Simulation summary

According to r2SCAN+rVV10, the band of the wag of CH2 bonded to C and N (2 modes per cell) at the reacting site after the step O-H* + SiMe3(NC4H8) → O-SiMe2(NC4H8)* + CH4 on α-cristobalite SiO2(101) surface with 4.9 single silanol groups per nm² (A_cell = 1.6 nm²) (remark: the product may have lower forms) has a band composition (share of the assigned motion) of 67 %.